Relaxed structures from a DFT study of an ordered monolayer of the sulfonic acid C18H38O3S (R-SO3H → RSO3* + H*, R = octadecyl, H* on a surface anion) on bare monoclinic ZrO2(001)

They can include metastable forms, forms that only their symmetry keeps from distorting, and reference structures, such as a clean host or a free molecule. Many lattices were held, and may come from another functional. Learned potentials proposed many of the starting structures, and made any amorphous part.

A slab (18 C, 38 H, 19 O, 1 S and 8 Zr atoms), relaxed in rev-vdW-DF2 with the first 6 atoms held:
84
Lattice="5.1277 0 0 0 5.2321 0 0 0 54" pbc="T T F"
O 4.068 3.734 1
O 1.314 1.067 1.239
Zr 2.827 5.001 1.896
Zr 0.121 2.426 2.085
O 1.55 3.726 2.686
O 3.697 1.302 2.989
O 3.972 3.986 3.599
O 0.924 1.585 4.001
Zr 2.515 2.823 4.503
Zr 4.817 0.212 4.838
O 1.264 4.185 5.339
O 3.253 1.303 5.771
O 3.653 3.876 6.214
O 0.486 0.969 6.728
Zr 2.117 4.977 7.174
Zr 4.393 2.392 7.515
O 0.901 3.564 7.994
O 2.826 1.312 8.428
O 3.252 3.972 8.898
O 0.01 1.635 9.422
Zr 1.721 2.694 9.845
Zr 3.932 0.211 10.224
O 0.594 4.299 10.707
O 2.266 1.038 10.913
H 1.236 5.02 11.021
O 3.157 3.549 11.519
O 4.578 1.587 12.099
S 3.846 2.757 12.661
H 1.809 1.659 12.964
O 4.676 3.632 13.457
C 2.494 2.166 13.658
H 1.998 3.074 14.036
H 3.64 0.461 14.352
H 1.186 5.221 14.556
C 2.951 1.218 14.765
C 1.728 0.515 15.364
H 3.502 1.773 15.545
H 1.02 1.268 15.759
H 0.386 3.456 16.143
H 2.838 4.035 16.093
C 2.083 4.754 16.469
C 0.861 3.995 16.986
H 2.57 0.056 17.309
H 0.103 4.72 17.34
H 4.643 1.68 17.763
H 1.956 2.299 17.772
C 1.183 3.014 18.112
C 5.088 2.244 18.608
H 4.309 2.96 18.934
H 1.635 3.565 18.96
H 1.061 0.571 19.43
H 3.755 5.156 19.392
C 0.273 1.28 19.75
C 4.183 0.498 20.237
H 3.391 1.206 20.551
H 0.705 1.848 20.598
H 2.859 3.41 21.025
H 0.164 4.072 21.076
C 4.496 4.776 21.388
C 3.28 3.988 21.872
H 4.918 0.12 22.235
H 2.484 4.693 22.18
H 1.945 1.683 22.665
H 4.384 2.329 22.717
C 3.591 3.037 23.026
C 2.371 2.257 23.511
H 1.58 2.968 23.819
H 4.016 3.615 23.87
H 1.01 5.2 24.295
H 3.453 0.584 24.357
C 2.669 1.302 24.666
C 1.435 0.538 25.144
H 0.652 1.26 25.444
H 3.1 1.871 25.514
H 0.033 3.506 25.935
H 2.481 4.078 25.997
C 1.712 4.813 26.302
C 0.464 4.072 26.783
H 2.151 0.144 27.149
H 4.823 4.809 27.079
H 1.508 2.375 27.672
C 0.743 3.12 27.945
H 4.964 2.573 28.251
H 1.115 3.67 28.825

A slab (18 C, 38 H, 19 O, 1 S and 8 Zr atoms), relaxed in rev-vdW-DF2 with the first 6 atoms held:
84
Lattice="5.1277 0 0 0 5.2321 0 0 0 54" pbc="T T F"
O 4.068 3.734 1
O 1.314 1.067 1.239
Zr 2.827 5.001 1.896
Zr 0.121 2.426 2.085
O 1.55 3.726 2.686
O 3.697 1.302 2.989
O 3.972 3.985 3.6
O 0.925 1.587 3.999
Zr 2.513 2.828 4.506
Zr 4.819 0.212 4.835
O 1.267 4.192 5.338
O 3.253 1.303 5.772
O 3.653 3.877 6.22
O 0.488 0.976 6.718
Zr 2.124 4.995 7.178
Zr 4.382 2.379 7.512
O 0.902 3.567 7.988
O 2.832 1.319 8.432
O 3.257 3.979 8.903
O 0.052 1.584 9.399
Zr 1.694 2.763 9.837
Zr 4.068 0.138 10.234
O 0.566 4.236 10.646
H 1.542 0.224 10.969
O 2.237 0.966 10.951
O 3.154 3.473 11.523
O 4.552 1.506 12.097
S 3.841 2.692 12.662
H 1.789 1.634 13.001
O 4.694 3.555 13.445
C 2.495 2.127 13.683
H 2.025 3.049 14.061
H 3.612 0.404 14.382
H 1.153 5.21 14.593
C 2.939 1.177 14.793
C 1.699 0.507 15.397
H 3.504 1.726 15.567
H 1.004 1.283 15.772
H 0.3 3.493 16.186
H 2.766 4.019 16.173
C 2.019 4.758 16.523
C 0.774 4.031 17.032
H 2.502 0.065 17.363
H 0.027 4.776 17.367
H 4.492 1.757 17.813
H 1.82 2.318 17.85
C 1.058 3.054 18.172
C 4.94 2.314 18.66
H 4.175 3.049 18.976
H 1.511 3.604 19.021
H 3.536 0.037 19.453
H 0.864 0.615 19.496
C 0.094 1.347 19.81
C 3.981 0.6 20.298
H 3.21 1.33 20.613
H 0.538 1.907 20.657
H 2.594 3.547 21.094
H 5.044 4.142 21.135
C 4.27 4.868 21.449
C 3.034 4.114 21.938
H 4.711 0.2 22.295
H 2.258 4.839 22.251
H 1.649 1.836 22.746
H 4.101 2.426 22.777
C 3.328 3.154 23.091
C 2.092 2.405 23.588
H 1.319 3.135 23.897
H 3.773 3.722 23.933
H 0.697 0.138 24.386
H 3.148 0.715 24.435
C 2.378 1.447 24.744
C 1.134 0.706 25.231
H 0.362 1.441 25.531
H 2.822 2.013 25.588
H 4.829 3.702 26.025
H 2.161 4.236 26.089
C 1.4 4.981 26.392
C 0.143 4.258 26.874
H 1.847 0.31 27.237
H 4.513 5.007 27.173
H 1.162 2.543 27.756
C 0.407 3.298 28.033
H 4.62 2.762 28.334
H 0.787 3.838 28.916

A slab (18 C, 38 H, 19 O, 1 S and 8 Zr atoms), relaxed in rev-vdW-DF2 with the first 6 atoms held:
84
Lattice="5.1277 0 0 0 5.2321 0 0 0 54" pbc="T T F"
O 4.068 3.734 1
O 1.314 1.067 1.239
Zr 2.827 5.001 1.896
Zr 0.121 2.426 2.085
O 1.55 3.726 2.686
O 3.697 1.302 2.989
O 3.978 3.989 3.592
O 0.906 1.612 4.025
Zr 2.519 2.832 4.499
Zr 4.813 0.208 4.844
O 1.302 4.236 5.292
O 3.24 1.316 5.793
O 3.674 3.882 6.204
O 0.448 0.899 6.77
Zr 2.121 4.974 7.171
Zr 4.369 2.377 7.509
O 0.99 3.454 7.87
O 2.868 1.217 8.498
O 3.328 3.883 8.897
O 0.056 1.727 9.405
Zr 1.647 2.834 9.876
Zr 4.129 0.142 10.07
O 0.835 4.582 10.316
O 2.854 1.489 11.111
O 3.745 4.116 11.84
O 0.575 2.557 12.025
H 2.824 1.597 12.086
S 4.683 3.347 12.761
H 0.973 5.166 12.874
C 0.376 4.652 13.649
O 3.908 2.511 13.667
H 4.695 0.102 13.963
H 2.011 3.501 14.489
H 2.425 0.772 14.652
C 1.235 4.206 14.825
C 1.882 0.218 15.442
H 0.611 3.683 15.573
H 1.088 0.907 15.792
H 3.64 4.474 16.248
H 3.981 1.747 16.305
C 2.845 5.164 16.591
C 3.468 1.219 17.133
H 2.314 4.632 17.406
H 2.659 1.9 17.463
H 0.133 0.328 17.968
H 0.435 2.833 17.97
C 4.446 1.007 18.287
C 5.043 2.317 18.803
H 3.93 0.487 19.119
H 4.224 2.996 19.11
H 1.714 1.465 19.661
H 1.977 3.978 19.653
C 0.887 2.135 19.968
C 1.463 3.454 20.483
H 0.37 1.612 20.797
H 0.633 4.121 20.79
H 3.27 2.624 21.341
H 3.502 5.14 21.342
C 2.435 3.283 21.65
C 2.995 4.606 22.17
H 2.158 0.031 22.481
H 1.923 2.751 22.477
H 5.035 1.066 23.025
H 4.809 3.788 23.025
C 3.97 4.441 23.336
C 4.523 0.537 23.854
H 3.682 1.193 24.153
H 3.464 3.906 24.163
H 1.443 2.225 24.677
H 1.197 4.95 24.734
C 0.363 0.385 25.027
C 0.925 1.72 25.516
H 0.088 2.389 25.796
H 4.977 5.105 25.865
H 2.934 3.447 26.324
H 2.733 0.934 26.415
C 1.888 1.594 26.696
C 2.434 2.941 27.172
H 1.377 1.087 27.539
H 1.589 3.596 27.455
H 4.269 2.185 28.078
C 3.407 2.82 28.343
H 3.797 3.804 28.651
H 2.917 2.364 29.219

A slab (36 C, 76 H, 54 O, 2 S and 24 Zr atoms), relaxed in rev-vdW-DF2 with the first 18 atoms held:
192
Lattice="-10.2553 5.2321 0 -5.1277 -5.2321 0 0 0 54" pbc="T T F"
O -11.315 -1.499 1
O -6.187 -1.498 1
O -11.315 3.734 1
O -14.069 1.067 1.239
O -8.942 1.067 1.239
O -3.814 1.067 1.239
Zr -12.556 -0.231 1.896
Zr -7.429 -0.231 1.896
Zr -2.301 -0.231 1.896
Zr -5.007 -2.806 2.085
Zr -10.134 2.426 2.085
Zr -5.007 2.426 2.085
O -8.705 -1.506 2.686
O -3.577 -1.506 2.686
O -8.705 3.726 2.686
O -6.558 -3.93 2.989
O -11.686 1.302 2.989
O -6.558 1.302 2.989
O -11.42 -1.244 3.614
O -6.289 -1.246 3.577
O -11.411 3.972 3.612
O -4.185 1.571 3.946
O -4.179 -3.677 3.986
O -9.318 1.554 3.99
Zr -7.748 -2.405 4.483
Zr -2.614 -2.412 4.522
Zr -7.739 2.802 4.513
Zr -5.412 -5.037 4.827
Zr -5.442 0.236 4.81
Zr -10.577 0.218 4.856
O -3.885 -1.05 5.332
O -9.037 -1.085 5.392
O -9.032 4.093 5.413
O -6.957 -3.929 5.711
O -12.137 1.287 5.792
O -7.006 1.292 5.776
O -6.611 -1.344 6.14
O -11.736 -1.362 6.228
O -1.505 -1.375 6.253
O -4.567 1.11 6.591
O -4.592 -4.244 6.687
O -9.742 1.048 6.733
Zr -3.002 -0.162 7.122
Zr -13.292 -0.319 7.197
Zr -8.14 -0.254 7.165
Zr -5.797 -2.781 7.431
Zr -11.036 2.358 7.589
Zr -5.829 2.418 7.579
O -4.255 -1.487 7.99
O -9.393 -1.529 8.195
O -9.596 3.768 8.213
O -7.343 -3.865 8.308
O -12.627 1.271 8.431
O -7.422 1.279 8.442
O -6.899 -1.318 8.72
O -12.136 -1.365 8.873
O -1.853 -1.258 8.988
O -4.86 1.441 9.219
O -4.983 -3.537 9.374
O -10.254 1.474 9.495
Zr -8.335 -2.642 9.734
Zr -3.551 -2.153 9.916
Zr -0.472 -0.078 10.011
Zr -8.525 2.593 9.956
Zr -6.212 0.144 10.101
Zr -11.904 0.362 10.213
O -13.947 -0.633 10.547
O -7.233 -4.135 10.864
O -4.647 -0.868 10.897
O -7.227 1.59 11.031
O -7.64 -1.149 11.079
O -12.794 1.844 11.119
O -9.676 -2.724 11.567
O -11.101 -0.77 11.845
H -2.342 0.901 11.79
H -7.999 -0.985 11.981
O -0.873 -0.84 11.998
O -9.657 2.427 11.998
S -10.226 -1.766 12.564
S -10.258 3.478 12.866
H -6.965 2.173 12.985
H -12.159 2.183 13.19
O -9.201 -1.093 13.348
H -4.694 0.892 13.415
C -6.133 2.502 13.627
O -9.321 4.211 13.686
H -6.949 -0.071 13.784
C -11.458 2.659 13.896
C -5.353 1.31 14.197
H -10.076 1.043 14.317
H -1.726 -1.758 14.425
H -4.864 -1.383 14.432
H -6.506 3.195 14.392
H -7.082 -2.485 14.548
H -12.434 0.233 14.579
C -6.316 0.21 14.643
C -10.827 1.649 14.855
H -4.704 1.637 15.028
C -5.607 -1.035 15.177
H -7.01 0.599 15.41
C -11.908 0.721 15.421
H -5.167 -3.806 15.535
C -6.59 -2.164 15.487
H -2.304 0.384 15.599
H -10.298 2.179 15.667
H -10.522 -0.88 15.866
H -12.68 1.315 15.945
H -7.84 3.501 15.909
H -7.403 -1.768 16.128
H -5.037 -0.775 16.09
C -5.957 -3.371 16.178
C -11.357 -0.349 16.366
C -1.856 0.784 16.531
C -12.425 -1.359 16.801
H -10.735 4.363 16.799
H -2.803 -1.834 16.879
H -8.294 1.304 17
H -5.922 2.215 16.995
H -5.454 -3.034 17.106
H -2.691 1.252 17.09
H -10.909 0.126 17.259
H -13.194 -0.843 17.405
C -1.287 -0.364 17.364
C -6.734 2.687 17.584
C -2.347 -1.383 17.783
C -7.781 1.626 17.928
H -8.68 -1.033 17.979
H -6.38 -0.022 18.01
H -13.575 1.276 18.185
H -11.231 2.221 18.178
H -3.172 -0.856 18.303
H -0.808 0.055 18.271
H -6.253 3.048 18.513
C -7.194 0.402 18.632
H -8.568 2.076 18.564
C -12.065 2.742 18.689
C -8.223 -0.691 18.928
H -6.819 -2.337 19.074
C -13.129 1.72 19.096
H -3.985 1.871 19.075
H -8.972 4.381 19.45
H -9.051 -0.26 19.525
H -11.751 0.098 19.482
H -3.703 -2.99 19.612
H -6.714 0.72 19.578
H -11.625 3.197 19.598
C -7.637 -1.891 19.676
C -8.67 -2.969 20.011
C -12.593 0.604 19.994
H -4.449 -0.381 20.273
H -2.144 0.626 20.274
C -13.649 -0.437 20.372
H -9.507 -2.507 20.573
H -7.163 -1.536 20.612
H -9.485 2.219 20.612
H -7.137 3.161 20.679
C -2.973 1.104 20.833
H -14.478 0.06 20.913
H -12.164 1.047 20.913
C -4.019 0.049 21.199
C -7.976 3.643 21.219
H -4.959 -2.556 21.507
H -2.636 -1.58 21.567
H -9.947 -0.028 21.63
C -9.03 2.585 21.553
H -4.863 0.544 21.721
H -7.651 -3.726 21.761
H -7.632 0.949 21.778
C -3.481 -1.08 22.08
H -9.856 3.053 22.125
H -12.668 -1.188 22.156
C -8.481 1.391 22.336
C -4.545 -2.12 22.438
C -9.528 0.306 22.597
H -5.502 -4.717 22.733
H -8.137 -1.361 22.808
H -13.436 1.481 22.847
H -5.395 -1.613 22.937
H -3.061 -0.65 23.01
H -10.375 0.745 23.158
C -4.036 -3.247 23.337
H -8.064 1.742 23.301
C -8.976 -0.9 23.356
H -9.746 -1.675 23.501
C -5.108 -4.286 23.672
H -8.876 4.528 24.11
H -5.965 -3.78 24.155
H -3.637 -2.816 24.276
H -8.601 -0.608 24.351
C -14.853 -0.177 24.575
H -10.511 4.309 24.778
H -14.507 0.219 25.544

A slab (36 C, 76 H, 54 O, 2 S and 24 Zr atoms), relaxed in rev-vdW-DF2 with the first 18 atoms held:
192
Lattice="-10.2553 5.2321 0 -5.1277 -5.2321 0 0 0 54" pbc="T T F"
O -11.315 -1.499 1
O -6.187 -1.498 1
O -11.315 3.734 1
O -14.069 1.067 1.239
O -8.942 1.067 1.239
O -3.814 1.067 1.239
Zr -12.556 -0.231 1.896
Zr -7.429 -0.231 1.896
Zr -2.301 -0.231 1.896
Zr -5.007 -2.806 2.085
Zr -10.134 2.426 2.085
Zr -5.007 2.426 2.085
O -8.705 -1.506 2.686
O -3.577 -1.506 2.686
O -8.705 3.726 2.686
O -6.558 -3.93 2.989
O -11.686 1.302 2.989
O -6.558 1.302 2.989
O -11.427 -1.246 3.635
O -6.292 -1.248 3.582
O -11.409 3.973 3.598
O -4.171 -3.683 3.963
O -9.314 1.552 3.984
O -4.187 1.57 3.959
Zr -7.748 -2.409 4.493
Zr -2.616 -2.409 4.505
Zr -7.754 2.814 4.534
Zr -5.411 -5.03 4.82
Zr -5.453 0.233 4.81
Zr -10.565 0.218 4.855
O -3.893 -1.054 5.334
O -9.052 -1.109 5.417
O -9.036 4.106 5.431
O -6.961 -3.932 5.723
O -12.109 1.305 5.771
O -7.002 1.301 5.767
O -1.497 -1.357 6.207
O -6.623 -1.342 6.153
O -11.752 -1.344 6.293
O -4.56 -4.186 6.633
O -4.588 1.093 6.625
O -9.705 1.064 6.708
Zr -3.02 -0.212 7.129
Zr -8.139 -0.262 7.179
Zr -13.283 -0.238 7.225
Zr -5.83 -2.818 7.45
Zr -10.991 2.406 7.525
Zr -5.803 2.412 7.574
O -4.296 -1.521 8.007
O -9.419 -1.514 8.231
O -9.596 3.868 8.222
O -7.417 -3.878 8.318
O -12.504 1.309 8.408
O -7.383 1.284 8.43
O -6.932 -1.335 8.744
O -1.918 -1.274 8.856
O -12.184 -1.251 9.006
O -5.005 -3.653 9.291
O -4.914 1.477 9.295
O -10.153 1.536 9.419
Zr -8.359 -2.676 9.771
Zr -3.553 -2.257 9.899
Zr -8.471 2.652 9.921
Zr -0.598 -0.166 9.999
Zr -6.269 0.127 10.127
Zr -11.64 0.432 10.256
O -4.747 -1.004 10.837
O -7.169 -4.104 10.946
O -13.179 1.342 10.937
O -9.392 4.125 10.899
O -7.777 -1.118 11.07
O -7.348 1.543 11.091
O -1.866 -1.485 11.505
O -11.114 -1.086 11.698
O -4.455 2.257 11.742
H -2.468 0.822 11.77
H -8.128 -0.932 11.973
O -10.825 1.714 12.089
S -10.244 -1.94 12.584
S -11.522 2.904 12.652
H -3.584 -2.809 13.012
H -5.539 0.434 13.205
H -7.158 2.329 13.185
O -9.301 -1.135 13.35
H -12.731 0.253 13.373
O -10.693 3.719 13.504
C -12.941 2.369 13.643
C -6.196 2.429 13.709
C -5.657 1.056 14.109
C -12.745 0.968 14.212
H -6.479 -1.613 14.256
H -2.744 -2.093 14.431
H -4.655 1.145 14.567
H -6.297 3.11 14.568
H -4.591 -4.513 14.687
H -7.667 0.521 14.699
H -11.765 0.897 14.719
H -8.605 3.733 14.654
C -6.636 0.381 15.073
C -6.391 -1.118 15.244
C -13.867 0.569 15.178
H -7.44 -3.718 15.339
H -5.357 -1.302 15.596
H -9.717 1.824 15.61
C -8.608 4.332 15.579
H -8.415 -1.465 15.888
H -10.7 4.083 16.049
H -12.759 -1.06 16.075
H -6.593 0.882 16.06
H -13.849 1.221 16.073
C -7.394 -1.739 16.215
C -7.302 -3.257 16.339
H -3.326 -0.578 16.482
C -9.721 3.799 16.478
C -9.652 2.278 16.619
H -6.288 -3.553 16.669
H -10.695 -0.313 16.678
H -4.225 1.726 16.98
H -8.659 1.99 17.016
H -11.735 1.941 17.11
H -7.26 -1.284 17.217
C -3.213 1.418 17.311
C -3.173 -0.099 17.471
C -10.736 1.684 17.515
H -9.664 4.269 17.479
H -4.386 -2.607 17.634
C -10.626 0.167 17.675
H -2.165 -0.412 17.804
H -6.57 2.819 17.756
H -5.226 -0.292 18.127
H -9.619 -0.09 18.057
H -12.694 -0.14 18.239
H -8.196 -3.343 18.303
C -4.219 -0.617 18.455
H -10.686 2.157 18.516
C -4.203 -2.134 18.619
C -11.687 -0.42 18.605
H -5.42 -4.624 18.771
C -6.478 3.293 18.755
H -3.192 -2.462 18.929
H -7.588 0.723 18.866
H -10.603 -2.221 19.129
H -6.243 -2.317 19.318
H -8.551 3.011 19.309
H -4.055 -0.139 19.442
C -5.232 -2.65 19.622
H -11.59 0.048 19.604
C -7.549 2.727 19.686
C -5.217 -4.171 19.761
C -7.483 1.21 19.856
H -11.577 3.797 19.895
H -8.628 -1.339 19.998
H -14.455 0.727 20.043
H -6.48 0.923 20.228
H -9.553 0.962 20.434
H -2.115 0.868 20.494
H -5.045 -2.187 20.611
H -7.454 3.207 20.68
C -1.1 0.527 20.773
C -8.552 0.667 20.804
C -1.091 -0.997 20.886
C -8.504 -0.85 20.984
H -12.536 1.733 21.035
H -10.326 3.888 21.141
H -4.49 1.844 21.154
H -7.502 -1.147 21.346
H -10.57 -1.082 21.584
H -3.101 -1.19 21.657
H -6.022 -4.263 21.768
H -8.443 1.154 21.794
C -2.082 -1.534 21.917
C -9.567 -1.376 21.948
C -12.332 2.174 22.031
C -9.521 -2.892 22.141
H -13.558 -0.344 22.142
H -5.529 -0.218 22.276
H -11.318 1.829 22.313
H -8.526 -3.184 22.529
H -6.471 2.11 22.687
H -4.104 -3.243 22.752
H -1.855 -1.091 22.906
H -9.444 -0.879 22.931
C -13.351 1.635 23.036
C -13.348 0.109 23.126
C -5.481 1.811 23.077
C -5.432 0.293 23.249
H -12.367 -0.268 23.459
H -4.474 -0.026 23.693
H -14.109 -0.261 23.833
H -6.243 -0.072 23.9
H -13.145 2.069 24.032
H -5.382 2.301 24.063

A slab (36 C, 76 H, 54 O, 2 S and 24 Zr atoms), relaxed in rev-vdW-DF2 with the first 18 atoms held:
192
Lattice="-10.2553 5.2321 0 -5.1277 -5.2321 0 0 0 54" pbc="T T F"
O -11.315 -1.499 1
O -6.187 -1.498 1
O -11.315 3.734 1
O -14.069 1.067 1.239
O -8.942 1.067 1.239
O -3.814 1.067 1.239
Zr -12.556 -0.231 1.896
Zr -7.429 -0.231 1.896
Zr -2.301 -0.231 1.896
Zr -5.007 -2.806 2.085
Zr -10.134 2.426 2.085
Zr -5.007 2.426 2.085
O -8.705 -1.506 2.686
O -3.577 -1.506 2.686
O -8.705 3.726 2.686
O -6.558 -3.93 2.989
O -11.686 1.302 2.989
O -6.558 1.302 2.989
O -11.418 -1.256 3.613
O -6.286 -1.243 3.605
O -11.414 3.987 3.602
O -4.203 -3.641 3.995
O -9.318 1.575 3.978
O -4.196 1.577 3.99
Zr -7.745 -2.408 4.504
Zr -2.627 -2.391 4.506
Zr -7.751 2.828 4.521
Zr -5.438 -5.011 4.835
Zr -10.566 0.22 4.822
Zr -5.443 0.225 4.839
O -8.99 4.202 5.343
O -9.019 -1.077 5.355
O -3.874 -1.035 5.352
O -6.997 -3.917 5.774
O -12.119 1.319 5.757
O -6.993 1.317 5.776
O -6.613 -1.345 6.222
O -1.48 -1.331 6.212
O -11.742 -1.338 6.271
O -9.73 1.023 6.645
O -4.628 -4.231 6.71
O -4.62 1.014 6.72
Zr -8.165 -0.258 7.17
Zr -13.27 -0.218 7.197
Zr -3.008 -0.229 7.191
Zr -5.87 -2.834 7.519
Zr -10.977 2.401 7.464
Zr -5.859 2.389 7.554
O -4.217 -1.66 8.005
O -9.367 3.606 7.979
O -9.433 -1.574 8.076
O -7.389 -3.932 8.439
O -7.399 1.258 8.441
O -12.527 1.367 8.405
O -7.043 -1.286 8.881
O -1.85 -1.259 8.916
O -12.15 -1.268 9.028
O -10.062 1.482 9.252
O -5.04 -3.627 9.405
O -5.039 1.565 9.411
Zr -3.376 -2.523 9.816
Zr -8.553 -2.496 9.925
Zr -8.603 2.788 9.877
Zr -6.359 0.234 10.142
Zr -11.135 0.137 10.213
Zr -1.112 0.198 10.238
O -4.5 -0.867 10.618
O -9.656 4.293 10.703
O -9.807 -1.166 10.834
H -3.849 -0.153 10.933
H -13.752 0.201 10.928
O -13.004 0.905 10.924
O -2.764 1.079 10.979
O -7.493 1.569 11.059
O -2.026 -1.779 11.528
O -7.049 -1.557 11.502
O -10.615 1.655 11.879
O -5.508 -3.428 12.089
S -6.266 -2.27 12.634
S -11.458 2.678 12.581
H -12.184 -0.225 12.995
H -3.351 -3.409 13.144
H -7.987 -3.761 13.206
O -5.461 -1.316 13.361
O -10.704 3.593 13.396
C -12.624 1.791 13.634
C -7.537 -2.905 13.729
H -8.28 -2.093 13.815
C -12.194 0.356 13.934
H -8.088 2.98 13.952
H -11.168 0.33 14.338
H -12.651 2.41 14.544
H -14.208 -0.085 14.589
H -3.308 -0.472 14.829
H -6.056 -3.931 14.932
C -13.173 -0.312 14.903
H -9.061 0.866 14.96
C -7.886 3.4 14.956
C -6.925 -3.263 15.082
H -6.839 3.134 15.201
H -6.544 -2.338 15.544
C -2.929 -0.228 15.84
H -9.861 3.117 15.759
H -4.183 -2.754 15.944
H -1.92 -0.68 15.917
H -13.044 0.118 15.913
H -3.8 1.756 15.901
C -8.826 1.238 15.978
C -2.806 1.287 16.017
C -8.833 2.766 15.972
H -10.073 -1.276 16.067
H -7.808 0.865 16.205
H -4.883 -0.479 16.735
H -10.838 1.03 16.744
C -3.852 -2.369 16.926
C -3.85 -0.842 16.897
C -9.819 0.666 16.989
H -8.588 3.134 16.986
H -5.124 -4.847 17.056
H -7.628 -3.744 17.06
H -2.815 -2.736 17.072
C -9.834 -0.859 17.066
H -5.989 1.894 17.188
H -8.817 -1.223 17.31
H -5.777 -2.551 17.894
H -11.841 -1.018 17.858
H -3.55 -0.466 17.897
C -4.792 -4.472 18.043
C -4.749 -2.944 18.022
H -9.593 1.077 17.992
C -10.827 -1.396 18.097
H -11.221 3.538 18.143
H -14.022 0.365 18.184
C -5.734 2.311 18.181
H -7.007 -0.158 18.29
H -4.719 1.934 18.413
H -4.409 -2.572 19.008
H -1.599 0.597 18.999
H -7.733 2.15 19
H -10.579 -0.98 19.092
C -0.576 0.193 19.13
C -10.893 3.898 19.138
C -6.715 1.772 19.222
C -6.743 0.245 19.287
H -12.212 1.439 19.256
H -9.873 3.489 19.283
H -8.03 -2.232 19.394
H -5.724 -0.13 19.501
H -5.365 -4.68 20.121
H -2.586 -1.488 20.061
H -8.733 0.074 20.121
C -11.88 1.814 20.243
H -6.454 2.178 20.218
C -11.821 3.34 20.214
C -7.713 -0.306 20.331
C -7.743 -1.833 20.387
H -13.216 -0.637 20.388
H -10.859 1.41 20.389
H -3.846 0.916 20.516
H -6.722 -2.214 20.58
H -3.566 -3.56 21.189
H -11.497 3.713 21.206
H -9.719 -2.007 21.251
H -7.444 0.09 21.328
C -12.801 1.266 21.333
C -8.696 -2.382 21.448
C -12.866 -0.26 21.368
H -11.845 -0.668 21.501
C -3.595 1.323 21.516
H -9.041 2.53 21.527
H -4.862 -1.173 21.608
H -2.58 0.947 21.748
H -5.598 1.161 22.305
H -12.465 1.64 22.319
H -9.663 4.845 22.345
H -8.411 -1.977 22.439
C -13.771 -0.799 22.475
C -4.588 0.778 22.543
C -8.715 2.907 22.515
C -4.617 -0.75 22.597
H -10.045 0.442 22.643
H -7.697 2.498 22.674
H -3.636 -1.156 22.893
H -5.366 -1.121 23.314
H -10.664 2.779 23.435
H -13.415 -0.422 23.454
H -4.338 1.183 23.542
C -9.715 0.839 23.617
C -9.65 2.366 23.596
H -8.724 0.404 23.829
H -10.414 0.469 24.384
H -9.323 2.74 24.583
